First-principles data

reaction Ir(CH2CHCHCH2)(Cp)* → Ir(CH2CHCHCH2)* + (Cp)* on Ir(211) precovered with 7.7 CO per nm², 1.82 nm² cell / r²SCAN+rVV10//rev-vdW-DF2 (remark: the same calculation in rev-vdW-DF2 missed its lab check on clean surfaces' barriers; the barrier may be too high, as the path starts above the reactants' lowest state; DFT didn't follow the whole path) / activation energy from the adsorbed reactant 2.06 eV / transition-state energy relative to the gas-phase reactant -1.39 eV